Computed values

When a nitrogen dopant on a boron site (N(B)) in Rh₃YB₂ (space group P6/mmm) (1 out of 12) is calculated with vdW-DF, the density of states within about 0.4 eV of the Fermi level is 0.389 states/eV per atom. We ran LDA on the (110) HgCd₂Te₃ surface (space group Cmc2₁) (13.8 Å thick) (remark: doubtful: it includes the strain energy of another functional's geometry) and found that its surface energy is 0.26 J/m². When the (110) In₅Ti₄Sc surface (space group P4/mmm) (8.5 Å thick) is calculated with HSE06 (remark: doubtful), the net magnetic moment is 0.53 μB per atom. We ran r²SCAN on the (101̄0) SnCo surface (space group P6₃/mmc) (6.7 Å thick) and found that its work function is 4.26 eV. When Mn substituting for V (site 6 of 6) in MgV2O4 (space group P3m1) (1 in 12) is calculated with MS0, the substitution energy is 1.07 eV. We ran HSE06 on a copper dopant on a titanium site (Cu(Ti)) in L12 Al₃Ti (space group Pm3̄m) (1 out of 8) and found that its density of states within about 0.4 eV of the Fermi level is 0.378 states/eV per atom. We ran r²SCAN on the (101) TlSe-type TlS surface (7.7 Å thick) and found that its mean distance to the nearest neighbour is 2.581 Å, its distance between the film's outermost nuclei is 6.263 Å and its shortest distance between two atoms is 2.359 Å. When Cd substituting for Al (next to 6 Al, 3 Co, 2 Rh and 3 Ru) in RuRhCoAl3 (space group P3m1) (1 in 18) is calculated with r²SCAN+rVV10, the density of states within about 0.4 eV of the Fermi level is 0.296 states/eV per atom.